DFT results

We ran HSEsol on C15 HfCo2 [Fd-3m] and found that its m_spin(Hf) is 0.28 Bohr magnetons and its m_spin(Co) is 1.97 Bohr magnetons.